Simulation summary

| Crystal | System | Theory | Remark | ²⁹Si isotropic hyperfine coupling constant [MHz] | ²⁹Si dipolar hyperfine coupling T (A∥ = a<sub>iso</sub> + 2T) [MHz] |
|---|---|---|---|---|---|
| 4H-silicon carbide | interstitial oxygen atom next to a sulfur-for-carbon substitution (O<sub>i</sub>–S<sub>C</sub>), 4H polytype, charge +1, spin 1/2, on the quasi-cubic site of C, about C1 symmetry, nucleus: Si with 4 C at 1.81 to 1.89 Å, 1.81 Å from the atom with the most spin | DD-PBE0 on HSE06 geometries | this charge is never the stable one; the isotropic part lacks core polarization | 27.4 | -1.16 |